Q: What does HSE06 ΔSCF give for a C atom (bonded to 1 F at 1.43 Å and 3 Si at 1.90 to 1.96 Å; bonded to the added F; 0.9 Å into the 4H-SiC from the interface at the C face (000-1) of 4H-SiC) at a C dangling bond (backed by three Si) with added F (charge 0; 0.2 Å into the 4H-SiC from the interface at the C face (000-1) of 4H-SiC) in a stack of nitrided SiO2 on the polar faces of 4H-SiC (remark: atoms' shifts narrowly missed their lab check; one small model of the interface)?
A: The C 1s core-level shift relative to the same atom in the defect-free structure is 2.02 eV.